Simulation summary

crystal, case, theory, remark, mean length of the stretching bonds [Å], Cartesian force constant between the bond's two atoms (along the bond) [eV/Å²], share of the named motion in the band [%]
α-cristobalite SiO2(101) with 4.9 single silanols per nm², "band of the Si-O stretch of OH bonded to Si (mixed with the motion of the slab's own bonds; the higher in wavenumber of 2 such; 2 modes per cell) at the reacting site after the step O-SiMe3* + ZrCl4 → O-ZrCl3* + SiMe3Cl (earlier: SiMe3(NMe2) binds at O-H and loses NMe2 as HNMe2), 1.6 nm² cell", r2SCAN+rVV10, the product may have lower forms, 1.615, 28.8, 65